| Formula | System | Theory | Remark | Reaction energy (from the separated reactants to the separated products) [eV] |
|---|---|---|---|---|
| OH-covered m-HfO$_{2}$(-111) (terminal hydroxyls: 2.3 nm⁻², bridging hydroxyls: 2.3 nm⁻²) | reaction O-H* + HfCl4 → O-HfCl3* + HCl at a full inhibitor layer of butanethiol (bound by BuSH + OH* → C4H9S* + H2O; 3.8 per nm²), 1.31 nm² supercell | HSE06-D3(BJ)//r2SCAN+rVV10 | not checked against measurements; other bonds change too | -0.37 |